DFT results

Crystal, System, Method, Remark, log10[uptake rate on Ru(0001) / uptake rate on HfO2] at 150 °C, log10[uptake rate on Ru(0001) / uptake rate on HfO2] at 250 °C
bare Ru(0001) as against amorphous HfO2 with 6.7 × 10¹⁴ OH/cm², "initial uptake of tricarbonyl(trimethylenemethane)ruthenium after the inhibitor butylphosphonic acid (100 Pa; a full layer wherever it stays), gas-phase precursor at a pressure of 10 Pa", transition-state theory on optB88-vdW//r²SCAN+rVV10 (no better than guessing on published processes), "r2SCAN+rVV10 missed its lab check on sticking probabilities; first steps on ideal surfaces, not a film's selectivity; one patch of a glass that a learned potential made; this approach missed its lab check on selectivity; uptake on HfO2 may be too high; uptake on Ru(0001) is rough", -41.2, -33.5